{"compound": "BeCuGaSe3", "space_group": "Cm", "system": "(010) surface, 5.7 Å film", "method": "DFT (PBEsol)", "surface energy [J/m2]": 0.5}
{"compound": "AlCu4Ni2 (11-20) surface", "space_group": "R3m, rhombohedral", "system": "slab thickness = 6.4 Å", "method": "PET-OMat-S (machine-learned potential)", "surface energy [J/m2]": 1.7}
{"compound": "RuV11 (001) surface", "space_group": "Immm, orthorhombic", "system": "slab thickness = 18.7 Å", "method": "DFT (PBEsol)", "surface energy [J/m2]": 2.9}
{"compound": "Au2CuZn4", "space_group": "R-3m", "system": "(0001) surface, 20.4 Å film", "method": "r²SCAN+SOC", "surface energy [J/m2]": 0.9}
{"compound": "MoNb (110) surface", "space_group": "Pm-3m, cubic", "system": "slab thickness = 13.6 Å", "method": "DFT (PBEsol)", "surface energy [J/m2]": 2.9}
{"compound": "MoVNb2 (110) surface", "space_group": "F-43m, cubic", "system": "slab thickness = 4.5 Å", "method": "HSEsol", "remark": "doubtful: it includes the strain energy of another functional's geometry", "surface energy [J/m2]": 2.7}
{"compound": "Nb5Cr4Fe", "space_group": "P4/mmm", "system": "(110) surface, 8.6 Å film", "method": "r2SCAN meta-GGA", "surface energy [J/m2]": 2.3}
{"compound": "NiCu3", "space_group": "P4/mmm", "system": "(110) surface, 8.8 Å film", "method": "DFT-LDA", "remark": "doubtful: it includes the strain energy of another functional's geometry", "surface energy [J/m2]": 2.2}
{"compound": "Ti5Si (100) surface", "space_group": "Cmmm, orthorhombic", "system": "slab thickness = 3.9 Å", "method": "HISS", "remark": "doubtful: it includes the strain energy of another functional's geometry", "surface energy [J/m2]": 1.8}
{"compound": "Cu7Ag2 (110) surface", "space_group": "I4/mmm, tetragonal", "system": "slab thickness = 7.7 Å", "method": "r2SCAN meta-GGA", "surface energy [J/m2]": 1.4}
{"compound": "AlZnBa2 (11-20) surface", "space_group": "R3m, rhombohedral", "system": "slab thickness = 8.9 Å", "method": "PET-MAD-S 1.6 (machine-learned potential)", "surface energy [J/m2]": 0.5}
{"compound": "In3Ir2 (0001) surface", "space_group": "P-3m1, trigonal", "system": "slab thickness = 5.5 Å", "method": "MACE-MPA-0 (machine-learned potential)", "surface energy [J/m2]": 1.0}
{"compound": "Sn2In3RhLa3 (10-10) surface", "space_group": "P-62m, hexagonal", "system": "slab thickness = 19.9 Å", "method": "DFT (PBEsol)", "surface energy [J/m2]": 0.9}
{"compound": "Hf3C2N (10-10) surface", "space_group": "P-3m1, trigonal", "system": "slab thickness = 8.4 Å", "method": "vdW-DF3-opt2", "remark": "doubtful: it includes the strain energy of another functional's geometry", "surface energy [J/m2]": 4.2}
{"compound": "AlZnIr2 (110) surface", "space_group": "Fm-3m, cubic", "system": "slab thickness = 8.5 Å", "method": "PET-OMat-S (machine-learned potential)", "surface energy [J/m2]": 1.9}
{"compound": "AlGa3N4 (11-20) surface", "space_group": "R3m, rhombohedral", "system": "slab thickness = 6.3 Å", "method": "optB88-vdW", "remark": "doubtful: it includes the strain energy of another functional's geometry", "surface energy [J/m2]": 2.2}
{"compound": "AlRuCrHf (110) surface", "space_group": "F-43m, cubic", "system": "slab thickness = 11.0 Å", "method": "mBEEF", "remark": "doubtful: it includes the strain energy of another functional's geometry", "surface energy [J/m2]": 2.4}
{"compound": "RuV7 (100) surface", "space_group": "I4/mmm, tetragonal", "system": "slab thickness = 6.3 Å", "method": "PET-OMat-S (machine-learned potential)", "surface energy [J/m2]": 2.6}
{"compound": "Zr3TiN4", "space_group": "I4/mmm", "system": "(100) surface, 6.7 Å film", "method": "PET-OMat-S (machine-learned potential)", "surface energy [J/m2]": 1.1}
{"compound": "InAg2BS4 (100) surface", "space_group": "I-4, tetragonal", "system": "slab thickness = 13.9 Å", "method": "r²SCAN+D4", "surface energy [J/m2]": 0.8}
{"compound": "LiAlTe2", "space_group": "I-42d", "system": "(110) surface, 6.7 Å film", "method": "DFT-LDA", "remark": "doubtful: it includes the strain energy of another functional's geometry", "surface energy [J/m2]": 0.5}
{"compound": "ZnBa2 (110) surface", "space_group": "I4/mmm, tetragonal", "system": "slab thickness = 5.7 Å", "method": "PET-OMat-S (machine-learned potential)", "surface energy [J/m2]": 0.3}
{"compound": "InSc2S (11-20) surface", "space_group": "R3m, rhombohedral", "system": "slab thickness = 8.8 Å", "method": "vdW-DF3-opt2", "surface energy [J/m2]": 1.3}
{"compound": "Ni3Sn-type Pt3U (10-10) surface", "system": "slab thickness = 9.8 Å", "method": "HISS", "remark": "doubtful: it includes the strain energy of another functional's geometry", "surface energy [J/m2]": 1.2}
{"compound": "PtIrYSi2 (100) surface", "space_group": "P4/nmm, tetragonal", "system": "slab thickness = 6.1 Å", "method": "r²SCAN+D3(BJ)-ATM", "remark": "doubtful: it includes the strain energy of another functional's geometry", "surface energy [J/m2]": 2.1}
{"compound": "Al2Te3 (010) surface", "space_group": "Cc, monoclinic", "system": "slab thickness = 19.0 Å", "method": "DFT-LDA", "remark": "doubtful: it includes the strain energy of another functional's geometry", "surface energy [J/m2]": 0.4}
{"compound": "Zr5NiZn4", "space_group": "P4/mmm", "system": "(110) surface, 9.2 Å film", "method": "HSE06 hybrid DFT", "remark": "doubtful: it includes the strain energy of another functional's geometry", "surface energy [J/m2]": 1.8}
{"compound": "Bi2SnGa2 (101) surface", "space_group": "I4/mmm, tetragonal", "system": "slab thickness = 7.5 Å", "method": "MACE-MPA-0 (machine-learned potential)", "surface energy [J/m2]": 0.2}
{"compound": "orthorhombic TiCaO3 (001) surface", "space_group": "Pnma, orthorhombic", "system": "slab thickness = 5.3 Å", "method": "rigid-ion Morse (force field)", "remark": "doubtful", "surface energy [J/m2]": 1.5}
{"compound": "Pb2SrTe3 (11-20) surface", "space_group": "P-3m1, trigonal", "system": "slab thickness = 11.5 Å", "method": "DFT (PBEsol)", "surface energy [J/m2]": 0.5}
{"compound": "In5YLa4 (110) surface", "space_group": "P4/mmm, tetragonal", "system": "slab thickness = 10.8 Å", "method": "DFT (PBEsol)", "surface energy [J/m2]": 0.9}
{"compound": "Au2Ti2C (10-11) surface", "space_group": "R-3m, rhombohedral", "system": "slab thickness = 10.5 Å", "method": "BEEF-vdW", "remark": "doubtful: it includes the strain energy of another functional's geometry", "surface energy [J/m2]": 1.6}